First-principles data

mBEEF gives the (001) surface of Sc3SiSe in P21/m (15.1 Å film) a work function φ of 3.15 eV.

HSE06 predicts that a (110) film of SrTl (roughly 8 Å in thickness, outermost Sr sites occupied by Li) has a work function φ of 3.35 eV.

r2SCAN+rVV10 predicts that the (101) surface of Sc5Ru4In in P4/mmm (6.3 Å film) has a work function φ of 3.65 eV.

r2SCAN predicts that monoclinic Pd7Ni5 (100) in #12 (10.9 Å thick film) has a work function φ of 4.84 eV.